rev-vdW-DF2 gives Al2 Ru1 (Fddd) (remark: doubtful: it includes the strain energy of another functional's geometry) an energy of formation of -0.68 eV per atom.
LDA gives Ga2 Ge2 Te5 (P-3m1) (remark: doubtful: it includes the strain energy of another functional's geometry) an energy of formation of -0.11 eV per atom.
PBE+U predicts that Co1 Ni1 O4 Si1 (P2<sub>1</sub>/c) has an energy of formation of -2.14 eV per atom.
PBEsol gives Mg2 S1 Te3 Zn2 (Pmm2) an energy of formation of -0.69 eV per atom.
PBE predicts that TaNb2C3 (Immm) has an energy of formation of -0.63 eV per atom.
PBE predicts that Cu3 Ge1 (Pm-3m) has an energy of formation of 0.01 eV per atom.
revTPSS predicts that C1 N1 Ru1 W1 (P6<sub>3</sub>mc) (remark: doubtful: it includes the strain energy of another functional's geometry) has an energy of formation of 0.27 eV per atom.
PET-MAD-S 1.6 (machine-learned potential) gives As2 Ge1 Sn1 (I-42d) (remark: doubtful: it relaxed to a cell whose proportions differ from the given one's by over 8%) an energy of formation of 0.17 eV per atom.
PBE predicts that C3 Ge3 Si5 Zr1 (P3m1) (remark: doubtful: it includes the strain energy of another functional's geometry) has an energy of formation of 0.09 eV per atom.
SevenNet-0+D3(BJ) (machine-learned potential) gives ZnIn2Se4 (Ama2) an energy of formation of -0.57 eV per atom.
SevenNet-0+D3(BJ) (machine-learned potential) predicts that Au1 K1 Na4 Sb2 (R-3m) has an energy of formation of -0.47 eV per atom.
PW91 gives Ge1 Ir1 Pd1 (P4/nmm) an energy of formation of -0.21 eV per atom.
PET-OMat-S (machine-learned potential) predicts that Al1 As1 In1 P1 (R3m) has an energy of formation of -0.35 eV per atom.
RPBE gives Lu3 Ru2 (P6<sub>3</sub>/m) (remark: doubtful: it includes the strain energy of another functional's geometry) an energy of formation of -0.27 eV per atom.
PBEsol gives NiCu (Cmmm) an energy of formation of 0.06 eV per atom.
vdW-DF-cx predicts that Mo1 N5 Zr4 (Immm) (remark: doubtful: it includes the strain energy of another functional's geometry) has an energy of formation of -1.85 eV per atom.
PBE predicts that TiVCSn (P3m1) has an energy of formation of 0.09 eV per atom.
rSCAN gives Cs2SnPbI6 (P4/mmm) (remark: doubtful: it includes the strain energy of another functional's geometry) an energy of formation of -1.21 eV per atom.
PBE predicts that Br2 Cl1 Tl3 (P-6m2) has an energy of formation of -0.96 eV per atom.
SevenNet-l3i5 (machine-learned potential) predicts that O4 Si1 Zr1 (F-43m) has an energy of formation of -2.98 eV per atom. As measured, O4 Si1 Zr1 (phase not stated) has a formation enthalpy of -2033.4 kJ/mol (298 K).
PBE predicts that As1 Nb2 P1 (Imm2) (remark: doubtful: it includes the strain energy of another functional's geometry) has an energy of formation of -0.85 eV per atom.
MACE-MPA-0 (machine-learned potential) gives Ag2 Au1 Sb3 (Fmm2) an energy of formation of 0.12 eV per atom.
PBEsol gives half-Heusler ScAuSn (F-43m) an energy of formation of -0.77 eV per atom.
RPBE gives ZnCo2S4 (Fd-3m) an energy of formation of -0.51 eV per atom.